Simulation summary

With PBEsol on r²SCAN geometries, we obtain for an extra Bi atom in amorphous WSi2 (relaxed from the largest voids, mean over sites) (remark: not checked against measurements; a learned potential made the glass) a solution energy referenced to bulk Bi of 2.29 eV.